Computed values

Crystal; Symmetry; Case; Theory; Calculated band gap [eV]
GaAlN2; P3m1; P = 20 GPa; LDA; 3.66